Calculated properties

When YScGe2 (Amm2) is calculated with PBEsol, the volume is 20.4 Å³/atom.
We ran optB88-vdW on BaMgO₂ (barium magnesium oxide) (P4/nmm) and found that its volume is 15.2 Å³/atom.